Calculated properties

Calculations on nickel atom replacing aluminum at the Σ3 [11̄0](111) symmetric tilt grain boundary in NiAl of CsCl type (Al-site substitution 1.8 Å off the boundary plane, one antisite per 0.57 nm² of boundary) with DFT-r2SCAN (remark: not checked against measurements) yield a segregation energy from a substitutional site in bulk NiAl (negative if bound) of 0.08 eV.